DFT results

Au1 La1 Sb1 (P6_3/mmc) was studied in r2SCAN+rVV10, where its dNN(Au–Sb) equals 2.82 Å, its dNN(La–Au) equals 3.09 Å and its dNN(La–Sb) equals 3.29 Å.
Li3 Se6 Sn2 U1 (C2/m) was studied in DFT (r2SCAN), where its dNN(U–Se) equals 2.76 Å, its dNN(Li–Se) equals 2.78 Å and its dNN(Sn–Se) equals 2.97 Å.
Within DFT (r2SCAN), EuPdAu4 (R3m) is found to have a dNN(Au–Au) of 2.73 Å, a dNN(Pd–Au) of 2.74 Å and a dNN(Eu–Au) of 3.21 Å.
Sr2CeNpN4 (P2/m) was studied in DFT (r2SCAN), where its dNN(Np–N) equals 2.39 Å, its dNN(Ce–N) equals 2.44 Å and its dNN(Sr–N) equals 2.71 Å.